a 2-atom Pd cluster on monolayer MoS2, lowest form found, unreacted with the surface | HSE06+D3(BJ)//r2SCAN+rVV10 (remark: the same calculation in r2SCAN+rVV10 missed its lab check) | per-atom dissociation energy of the supported cluster into isolated adatoms 0.05 eV | ΔE for detaching one adatom to infinite separation on the surface 0.10 eV | mean adsorption energy per atom relative to free atoms (positive = exothermic) 2.33 eV
a 6-atom Ir cluster on α-cristobalite SiO2(101) with 2.4 OSiMe3 and 2.4 OH per nm², lowest form found, unreacted with the surface | rev-vdW-DF2 (remark: the same calculation in r2SCAN+rVV10 missed its lab check; may include a change of the surface itself; an atom lies within the surface; rests on an intact structure that is metastable against reacting with the surface) | per-atom dissociation energy of the supported cluster into isolated adatoms 2.60 eV | ΔE for detaching one adatom to infinite separation on the surface 3.91 eV | ΔE per atom relative to bulk metal 3.15 eV | mean adsorption energy per atom relative to free atoms (positive = exothermic) 4.56 eV | ΔE of fission into supported clusters of size 4 and 2 4.79 eV | ΔE of fission into supported clusters of size 3 and 3 4.46 eV
In_3/ML-WSe₂ (ML = monolayer), lowest-energy structure found, unreacted with the surface | r2SCAN+rVV10 (remark: this method missed its lab check) | per-atom dissociation energy of the supported cluster into isolated adatoms 0.51 eV | ΔE for detaching one adatom to infinite separation on the surface 0.93 eV | mean adsorption energy per atom relative to free atoms (positive = exothermic) 1.42 eV
Ti_2 on TiN(111):F, with F in all sites of the next N layer, most stable structure found, including reactions with the surface | r2SCAN+rVV10 (remark: this method missed its lab check; it reacts with the surface, and a lower structure may well be missing; an idealized termination) | per-atom dissociation energy of the supported cluster into isolated adatoms 0.81 eV | ΔE per atom relative to bulk metal 1.55 eV | mean adsorption energy per atom relative to free atoms (positive = exothermic) 3.33 eV
supported Ag_2 cluster on bare α-Al₂O₃(0001), lowest-energy structure found, unreacted with the surface | HSE06+D3(BJ)//r2SCAN+rVV10 (remark: the same calculation in r2SCAN+rVV10 missed its lab check; the flat form isn't level) | per-atom dissociation energy of the supported cluster into isolated adatoms 1.01 eV | ΔE for detaching one adatom to infinite separation on the surface 2.01 eV | mean adsorption energy per atom relative to free atoms (positive = exothermic) 1.75 eV
Sn_2 cluster on the bare buckled-dimer Si(100) surface in its p(2×2) cell, lowest-energy structure found, unreacted with the surface | rev-vdW-DF2 (remark: the same calculation in r2SCAN+rVV10 missed its lab check; may include a change of the surface itself) | per-atom dissociation energy of the supported cluster into isolated adatoms 0.35 eV | ΔE for detaching one adatom to infinite separation on the surface 0.69 eV
a 3-atom Pd cluster on Ru(0001), with a quarter layer of O in hcp hollows (2×2), lowest form found, unreacted with the surface | RPBE (remark: the same calculation in r2SCAN+rVV10 missed its lab check; rests on an intact structure that is metastable against reacting with the surface) | per-atom dissociation energy of the supported cluster into isolated adatoms 0.04 eV | ΔE for detaching one adatom to infinite separation on the surface 0.21 eV | mean adsorption energy per atom relative to free atoms (positive = exothermic) 2.67 eV
Nb cluster with 5 atoms on W(110), lowest-energy structure found, unreacted with the surface | r2SCAN+rVV10 (remark: this method missed its lab check) | per-atom dissociation energy of the supported cluster into isolated adatoms 0.42 eV | ΔE for detaching one adatom to infinite separation on the surface 0.44 eV | ΔE per atom relative to bulk metal 0.02 eV | mean adsorption energy per atom relative to free atoms (positive = exothermic) 6.74 eV | ΔE of fission into supported clusters of size 3 and 2 0.66 eV
4-atom Ru cluster on θ-TaN(0001) terminated by one monolayer of NH in the next N positions, lowest-energy structure found, unreacted with the surface | RPBE (remark: the same calculation in r2SCAN+rVV10 missed its lab check; rests on an intact structure that is metastable against reacting with the surface; an idealized termination) | per-atom dissociation energy of the supported cluster into isolated adatoms 1.23 eV | ΔE for detaching one adatom to infinite separation on the surface 2.09 eV | ΔE per atom relative to bulk metal 2.94 eV | mean adsorption energy per atom relative to free atoms (positive = exothermic) 3.04 eV | ΔE of fission into supported clusters of size 2 and 2 2.59 eV
Pt_6/GaN(101̄0) (clean surface), lowest-energy structure found, unreacted with the surface | r2SCAN+rVV10 (remark: this method missed its lab check; a larger cell may hold a lower, longer shape) | per-atom dissociation energy of the supported cluster into isolated adatoms 0.93 eV | ΔE for detaching one adatom to infinite separation on the surface 1.31 eV | ΔE per atom relative to bulk metal 1.10 eV | mean adsorption energy per atom relative to free atoms (positive = exothermic) 5.01 eV | ΔE of fission into supported clusters of size 4 and 2 2.11 eV | ΔE of fission into supported clusters of size 3 and 3 2.33 eV
Au cluster with 4 atoms on Ta(110), lowest-energy structure found, unreacted with the surface | r2SCAN+rVV10 (remark: this method missed its lab check) | per-atom dissociation energy of the supported cluster into isolated adatoms -0.02 eV | ΔE for detaching one adatom to infinite separation on the surface 0.00 eV | ΔE per atom relative to bulk metal -0.92 eV | mean adsorption energy per atom relative to free atoms (positive = exothermic) 4.74 eV | ΔE of fission into supported clusters of size 2 and 2 0.05 eV
Au cluster with 3 atoms on Ir(111), lowest-energy structure found, unreacted with the surface | r2SCAN+rVV10 (remark: this method missed its lab check) | per-atom dissociation energy of the supported cluster into isolated adatoms 0.14 eV | ΔE for detaching one adatom to infinite separation on the surface 0.25 eV | ΔE per atom relative to bulk metal 0.23 eV | mean adsorption energy per atom relative to free atoms (positive = exothermic) 3.59 eV
a 3-atom Co cluster on monolayer WS2, lowest form found, unreacted with the surface | GGA-PBEsol (remark: the same calculation in r2SCAN+rVV10 missed its lab check; rests on an intact structure that is metastable against reacting with the surface) | per-atom dissociation energy of the supported cluster into isolated adatoms 0.55 eV | ΔE for detaching one adatom to infinite separation on the surface 1.03 eV | ΔE per atom relative to bulk metal 2.11 eV | mean adsorption energy per atom relative to free atoms (positive = exothermic) 3.71 eV
Au3 adsorbed on clean wurtzite ZnO(101̄0), lowest-energy structure found, unreacted with the surface | GGA-PBEsol (remark: the same calculation in r2SCAN+rVV10 missed its lab check; the flat form isn't level) | per-atom dissociation energy of the supported cluster into isolated adatoms 0.83 eV | ΔE for detaching one adatom to infinite separation on the surface 0.52 eV | ΔE per atom relative to bulk metal 1.37 eV | mean adsorption energy per atom relative to free atoms (positive = exothermic) 2.36 eV
Ru cluster with 6 atoms on Ag(111), lowest-energy structure found, unreacted with the surface | RPBE (remark: the same calculation in r2SCAN+rVV10 missed its lab check) | per-atom dissociation energy of the supported cluster into isolated adatoms 2.09 eV | ΔE per atom relative to bulk metal 1.93 eV | mean adsorption energy per atom relative to free atoms (positive = exothermic) 4.05 eV | ΔE of fission into supported clusters of size 4 and 2 3.42 eV | ΔE of fission into supported clusters of size 3 and 3 3.87 eV
6-atom Au nanocluster on ML h-BN, lowest-energy structure found, unreacted with the surface | GGA-PBEsol (remark: the same calculation in r2SCAN+rVV10 missed its lab check) | per-atom dissociation energy of the supported cluster into isolated adatoms 1.92 eV | ΔE for detaching one adatom to infinite separation on the surface 3.25 eV | ΔE per atom relative to bulk metal 1.41 eV | mean adsorption energy per atom relative to free atoms (positive = exothermic) 2.33 eV | ΔE of fission into supported clusters of size 4 and 2 2.07 eV | ΔE of fission into supported clusters of size 3 and 3 3.48 eV